scheelite-type CaMoO4 (I41/a); GGA-PBEsol; maximum Gamma-point phonon wavenumber with the LO-TO correction 900 cm-1
Li2GeO3 (Cmc21); r2SCAN+D3; maximum Gamma-point phonon wavenumber with the LO-TO correction 911 cm-1
tetragonal RuO₂ (P4₂/mnm); optB88-vdW (remark: the same as without the splitting, since it is a metal in optB88-vdW); maximum Gamma-point phonon wavenumber with the LO-TO correction 693 cm-1
Cs₂AgBiBr₆ double perovskite; r2SCAN+D3; maximum Gamma-point phonon wavenumber with the LO-TO correction 180 cm-1